DFT results

phonons alone in r2SCAN, at 300 K gives Zr3GeN in Cmcm (spin-orbit: if heavy) a ρph(300 K) of 36.78 μΩ cm and an electron mean free path λ at 300 K (r2SCAN, with any SOC correction) of 5.6 nm.
the Boltzmann equation for a metal (on r2SCAN's electron-phonon coupling, with PBEsol's spin-orbit correction) predicts that Ta3W2Mo4 in I4/mmm (spin-orbit: if heavy) has a ρph(300 K) of 5.22 μΩ cm, a r2SCAN electron-phonon resistivity at 300 K in the lowest-resistivity direction, including any SOC correction of 4.50 μΩ cm, a resistivity anisotropy ρ_max/ρ_min (r2SCAN, with any spin-orbit correction) of 1.71, an electron mean free path λ at 300 K (r2SCAN, with any SOC correction) of 20.5 nm, a Drude relaxation time at 300 K (r2SCAN, with any spin-orbit correction) of 23.2 fs and a 300 K resistivity of 8-nm-wide square nanowires from r2SCAN, corrected for spin-orbit interaction where applicable of 15.3 μΩ cm.
phonons alone in r2SCAN, at 300 K gives YMg2In3 in P4/mmm (spin-orbit: if heavy) a ρph(300 K) of 14.93 μΩ cm and an electron mean free path λ at 300 K (r2SCAN, with any SOC correction) of 12.7 nm.
phonons alone in r2SCAN, at 300 K gives ScNi2Ge in #225 (spin-orbit: if heavy) a ρph(300 K) of 97.61 μΩ cm and an electron mean free path λ at 300 K (r2SCAN, with any SOC correction) of 1.5 nm.